Calculations on Al₃Sc (L12, Cu3Au structure type), Σ5 (210)[001] symmetric tilt GB, Ag on Sc site (one solute atom per 1.12 nm²) with RPBE (remark: not checked against measurements; the solute relaxes over 1 Å off that site) yield an impurity segregation energy at the most favourable site with respect to a substitutional lattice site in bulk Al₃Sc (negative = exothermic) of -0.90 eV.